Within HSE, the ZrIrP (10-10) surface in No. 189 (11.0 Å thick) is found to have a density of states within about 0.2 eV of the Fermi level of 0.184 states/eV per atom.
Within r²SCAN, the (100) surface of La5PSb4 in I4/mmm (9.0 Å film) is found to have an ionization potential of 3.55 eV.